{"compound": "the reaction Al(CH3)3* + ZrI4* → Al(CH3)3I* + ZrI3* on Al-terminated D023-ZrAl3(110)", "method": "rev-vdW-DF2", "remark": "this method missed its lab check; close to its periodic image, so may depend on the cell's size; the path's real top is probably higher; only an estimate, as no saddle converged", "activation energy relative to the separately adsorbed reactants [eV]": 1.68}
{"compound": "reaction Ru(acac)2(CO)2* + O* → Ru(acac)(CO)2* + CH3C(O)2CHC(CH3)O* on Ru(0001) precovered with 7.5 O per nm²", "system": "1.59 nm² cell, acac: acetylacetonate", "method": "rev-vdW-DF2", "remark": "this method missed its lab check on clean surfaces' barriers; the barrier may be too low, as DFT didn't follow the whole path; DFT didn't follow the whole path", "activation energy relative to the separately adsorbed reactants [eV]": 2.31}
{"compound": "the reaction Al(CH3)3* + RuF5* → Al(CH3)3F* + RuF4* on Al/Ru-terminated RuAl(110)", "method": "RPBE//rev-vdW-DF2", "remark": "only an estimate, as no saddle converged", "activation energy relative to the separately adsorbed reactants [eV]": 1.02}
{"compound": "step Ir(1,3-CHD)* + O* ⟶ Ir(cyclo[CH2CHCHCHCHCH])* + OH* on the (100) surface of Ir", "system": "chd: 1,3-cyclohexadiene", "method": "r2SCAN+rVV10//rev-vdW-DF2", "remark": "the same calculation in rev-vdW-DF2 missed its lab check", "activation energy relative to the separately adsorbed reactants [eV]": 0.90}